{"compound": "tetragonal Be2 Mn3 Ni4 Tl1", "space_group": "I4/mmm", "method": "the learned potential PET-OMATPES, at its own relaxed structure and not DFT's", "volume in a learned potential, at its own relaxed structure [Å³ per atom]": 13.12, "formation energy in a learned potential, at its own relaxed structures [eV per atom]": -0.217, "energy above rivals in a learned potential, at its own relaxed structures [meV per atom]": 126}
{"compound": "monoclinic Al1 Ca1 Si1", "space_group": "C2/m", "method": "the learned potential PET-MAD, at its own relaxed structure and not DFT's", "volume in a learned potential, at its own relaxed structure [Å³ per atom]": 23.79, "formation energy in a learned potential, at its own relaxed structures [eV per atom]": -0.381, "energy above rivals in a learned potential, at its own relaxed structures [meV per atom]": 68}
{"compound": "orthorhombic La1 Ru2 Si1 Ti2", "space_group": "Cmcm", "method": "the learned potential PET-MAD, at its own relaxed structure and not DFT's", "volume in a learned potential, at its own relaxed structure [Å³ per atom]": 18.50, "formation energy in a learned potential, at its own relaxed structures [eV per atom]": -0.703, "energy above rivals in a learned potential, at its own relaxed structures [meV per atom]": 136}
{"compound": "Sc6Ni8Pt8Si7", "space_group": "Fm-3m", "method": "the learned potential PET-OMATPES, at its own relaxed structure and not DFT's", "volume in a learned potential, at its own relaxed structure [Å³ per atom]": 14.40, "formation energy in a learned potential, at its own relaxed structures [eV per atom]": -0.913, "energy above rivals in a learned potential, at its own relaxed structures [meV per atom]": 66}
{"compound": "tetragonal O13 Ru4 Sr3", "space_group": "I4/mmm", "method": "the learned potential PET-MAD, at its own relaxed structure and not DFT's", "volume in a learned potential, at its own relaxed structure [Å³ per atom]": 12.34, "formation energy in a learned potential, at its own relaxed structures [eV per atom]": -1.657, "energy above rivals in a learned potential, at its own relaxed structures [meV per atom]": 106}
{"compound": "Cr3WO8", "space_group": "Immm", "method": "the learned potential PET-OMATPES, at its own relaxed structure and not DFT's", "volume in a learned potential, at its own relaxed structure [Å³ per atom]": 10.15, "formation energy in a learned potential, at its own relaxed structures [eV per atom]": -2.349, "energy above rivals in a learned potential, at its own relaxed structures [meV per atom]": 3}
{"compound": "cubic Be15 Ir6 Ni8", "space_group": "Fm-3m", "method": "the learned potential PET-OMATPES, at its own relaxed structure and not DFT's", "volume in a learned potential, at its own relaxed structure [Å³ per atom]": 9.51, "formation energy in a learned potential, at its own relaxed structures [eV per atom]": -0.402, "energy above rivals in a learned potential, at its own relaxed structures [meV per atom]": 178}
{"compound": "Th4Ni3Rh", "space_group": "Pm", "method": "the learned potential PET-OMATPES, at its own relaxed structure and not DFT's", "volume in a learned potential, at its own relaxed structure [Å³ per atom]": 21.88, "formation energy in a learned potential, at its own relaxed structures [eV per atom]": -0.532, "energy above rivals in a learned potential, at its own relaxed structures [meV per atom]": 21}
{"compound": "tetragonal As1 Ga1 Ni1", "space_group": "P4/nmm", "method": "the learned potential PET-OMATPES, at its own relaxed structure and not DFT's", "volume in a learned potential, at its own relaxed structure [Å³ per atom]": 15.07, "formation energy in a learned potential, at its own relaxed structures [eV per atom]": -0.143, "energy above rivals in a learned potential, at its own relaxed structures [meV per atom]": 237}
{"compound": "rhombohedral I4 La8 Si3", "space_group": "R-3m", "method": "the learned potential PET-MAD, at its own relaxed structure and not DFT's", "volume in a learned potential, at its own relaxed structure [Å³ per atom]": 34.62, "formation energy in a learned potential, at its own relaxed structures [eV per atom]": -1.054, "energy above rivals in a learned potential, at its own relaxed structures [meV per atom]": 65}
{"compound": "TlCuF3", "space_group": "C2/c", "method": "the learned potential PET-MAD, at its own relaxed structure and not DFT's", "volume in a learned potential, at its own relaxed structure [Å³ per atom]": 16.55, "formation energy in a learned potential, at its own relaxed structures [eV per atom]": -1.741, "energy above rivals in a learned potential, at its own relaxed structures [meV per atom]": 114}
{"compound": "Y6NiCd2", "space_group": "Immm", "method": "the learned potential PET-OMATPES, at its own relaxed structure and not DFT's", "volume in a learned potential, at its own relaxed structure [Å³ per atom]": 27.56, "formation energy in a learned potential, at its own relaxed structures [eV per atom]": -0.255, "energy above rivals in a learned potential, at its own relaxed structures [meV per atom]": 58}
{"compound": "Tb2NiGeSb3", "space_group": "P-4m2", "method": "the learned potential PET-OMat, at its own relaxed structure and not DFT's", "volume in a learned potential, at its own relaxed structure [Å³ per atom]": 23.96, "formation energy in a learned potential, at its own relaxed structures [eV per atom]": -0.682, "energy above rivals in a learned potential, at its own relaxed structures [meV per atom]": 59}
{"compound": "BaThTa2O8", "space_group": "Cm", "method": "the learned potential PET-MAD, at its own relaxed structure and not DFT's", "volume in a learned potential, at its own relaxed structure [Å³ per atom]": 14.11, "formation energy in a learned potential, at its own relaxed structures [eV per atom]": -3.462, "energy above rivals in a learned potential, at its own relaxed structures [meV per atom]": 48}
{"compound": "tetragonal As2 Au1 Fe2 La1", "space_group": "P4mm", "method": "the learned potential PET-OMATPES, at its own relaxed structure and not DFT's", "volume in a learned potential, at its own relaxed structure [Å³ per atom]": 19.12, "formation energy in a learned potential, at its own relaxed structures [eV per atom]": -0.522, "energy above rivals in a learned potential, at its own relaxed structures [meV per atom]": 135}
{"compound": "MnVN", "space_group": "I41md", "method": "the learned potential PET-OMATPES, at its own relaxed structure and not DFT's", "volume in a learned potential, at its own relaxed structure [Å³ per atom]": 11.23, "formation energy in a learned potential, at its own relaxed structures [eV per atom]": -0.699, "energy above rivals in a learned potential, at its own relaxed structures [meV per atom]": 183}